Task: estimate the PET-OMAD-S (machine-learned potential) result for BeCd3S2Te2 (R3m, rhombohedral).
Answer: formation energy -0.49 eV per atom

Task: estimate the GGA-PBEsol result for LaRa2SbO6 (R-3, rhombohedral) (uniaxially strained by -0.75% along [11-20]).
Answer: mean transverse strain 0.256 %

Q: What does PET-OMat-S (machine-learned potential) give for AgCdScY (F-43m, cubic)?
A: The lowest optical phonon at the zone centre (negative if imaginary) is 68.12 cm⁻¹.

Task: estimate the PET-OMat-S (machine-learned potential) result for InNi5 (C2/m, monoclinic).
Answer: bulk modulus 168 GPa

Q: What does HSE give for Ti2ZnGe3 (Amm2) (-2% biaxial strain in the (100) plane)?
A: The density of states within about 0.2 eV of the Fermi level is 0.355 states/eV per atom, the energy relative to the unstrained cell is 9.263 meV/atom and the mean in-plane stress, positive in tension is -4.927 GPa.

Q: What does SCAN give for CdO (cadmium(II) oxide) (P6_3/m, hexagonal)?
A: The computed smallest direct gap is 0.409 eV.
Experiment gives CdO (rock salt, Fm-3m) a smallest direct gap of 2.3 eV.

Task: estimate the r²SCAN result for OsKCsO4 (I-4, tetragonal).
Answer: formation energy -1.49 eV per atom

Q: What does r2SCAN+rVV10 give for SnSTe (C2/m, monoclinic) (under biaxial strain of -0.8% in the (100) plane)?
A: The density of states within about 0.2 eV of the Fermi level is 0.168 states/eV per atom, the energy relative to the unstrained cell is 1.299 meV/atom and the mean in-plane stress, positive in tension is -0.870 GPa.

Q: What does r²SCAN give for Ga2CuAsSeS (C222_1, orthorhombic)?
A: The volume is 21.0 Å³ per atom.

Task: estimate the HSE result for V2TiCN2 (P3m1, trigonal).
Answer: computed band gap 0.00 eV

Q: What does GGA-PBEsol give for antiperovskite tetramanganese nitride (under 12 GPa)?
A: The density of states within about 0.2 eV of the Fermi level is 0.900 states/eV per atom, the spin polarisation near the Fermi level is 60.33 % and the largest spin moment on one atom is 2.859 μB.
Measurements on Mn4N (Pm-3m) at ambient pressure find an ordered moment of 0.9 μB (for Mn, face-centre site).

Q: What does WC give for ZrSc4O4 (I4/m, tetragonal)?
A: The density of states within about 0.2 eV of the Fermi level is 0.457 states/eV per atom.